First-principles data

compound & space group & method & remark & enthalpy of mixing ΔH$_{mix}$ from the C2/m end members GaAl$_3$N$_4$ and GaSc$_3$N$_4$ [meV/atom] \\
\hline
Al$_2$ScGaN$_4$ & Cm, No. 8 & AM05 & doubtful: it includes the strain energy of another functional's geometry & 38.45 \\